compound, space group, theory, result
Br₆CaCs₂Mn, P3̄m1, r2SCAN+U+rVV10, electron eff. mass (ab plane) 8.3 mₑ; electron mass parallel to the c-axis 42 mₑ
BaO₅Zr₂, C2/m, r2SCAN, b-axis electron effective mass 0.80 mₑ; effective electron mass at 21° to the a* axis 1.4 mₑ; me* (21° from [001]) 2.5 mₑ
Na2PmHoS4, P2/m, r2SCAN, b-axis electron effective mass 0.51 mₑ; electron effective mass along the a axis 0.53 mₑ; effective mass of electrons along the ab-plane normal 0.78 mₑ
Na2SrOsO6, P21/c, r2SCAN, electron effective mass at 6° from the a axis 0.65 mₑ; b-axis electron effective mass 0.80 mₑ; electron m* at 6° relative to the a–b plane normal 1.6 mₑ
Br₆K₂RbTi, P1, r2SCAN+U+rVV10, me* (5° from [001]) 13 mₑ; effective electron mass along a direction 10° from [010] 25 mₑ; effective electron mass at 11° to the a* axis 48 mₑ
Ba₄Bi₂S, C2/m, r2SCAN+rVV10, effective mass of electrons at an angle of 20° to [101] 0.30 mₑ; b-axis electron effective mass 0.44 mₑ; effective mass of electrons at an angle of 4° to [101̄] 0.60 mₑ
C₃₂H₃₀N₁₀O₄S₂, P1̄, r2SCAN+rVV10, effective mass of electrons at an angle of 2° to [110] 2.2 mₑ
O₇Pb₂Rb₂Ti₂, P3̄m1, r2SCAN, electron eff. mass (ab plane) 0.68 mₑ; electron mass parallel to the c-axis 0.95 mₑ